DFT results

Q: What does DFT-PBEsol give for PdAs2 [#15] (remark: doubtful: the k-points may have missed a band edge, or a crossing of bands)?
A: The effective mass of electrons is 0.20 m_e.

Q: What does DFT-PBEsol give for RbCsO2 [#47] (2 + 2 superlattice)?
A: The atomic volume is 23.5 Å^3/atom.

Task: estimate the SevenNet-l3i5 (machine-learned potential) result for WN [#194].
Answer: formation energy from the elements -0.26 eV/atom
In the lab, WN (phase not stated) shows a formation enthalpy of -24 kJ/mol.

Q: What does PBE+D3 give for a free-standing 2D crystal of SnTe2 (remark: doubtful)?
A: The N(E) within ~0.2 eV of EF is 0.458 states/eV per atom.

Q: What does DFT-PBEsol give for Si3Ge3Sn2 [#7] (2 + 2 superlattice)?
A: The formation energy from the elements is 0.11 eV/atom.

Task: estimate the DFT-r2SCAN result for bcc Fe [Im-3m].
Answer: total magnetic moment per atom 2.65 μB per atom
Measurements on it find a saturation moment per atom of 2.2 μB (bulk).

Q: What does DFT-PBE give for Ga3Al3As2Sb4 [#7] (2 + 2 superlattice)?
A: The atomic volume is 28.0 Å^3/atom.

Q: What does WC give for SiGe [#51] (2 + 2 superlattice)?
A: The calculated energy band gap is 0.25 eV.
In the lab, Si0.5Ge0.5 (alloy, amorphous) shows an optical gap of 1.43 eV (film, hydrogenated a-Si,Ge:H, about 50 at.% Ge, magnetron sputtered, Tauc plot).

Q: What does DFT-PBE give for Ru3ScC [#221]?
A: The atomic volume is 13.5 Å^3/atom.

Q: What does DFT-PBEsol give for NaKH2O2 [#6]?
A: The atomic volume is 13.2 Å^3/atom.

Q: What does DFT-PBEsol give for Sn2Ge2SeSTe2 [#99] (1 + 1 superlattice)?
A: The ρ is 5.891 g/cm3, the mean NN distance is 2.732 Å, the a-axis lattice constant is 4.146 Å, the unit cell dimension c is 12.28 Å, the mean nearest-neighbour distance of Se is 2.588 Å and the mean nearest-neighbour distance of S is 2.441 Å.

Task: estimate the rev-vdW-DF2 result for MgCuSn [F-43m].
Answer: calculated energy band gap 0.00 eV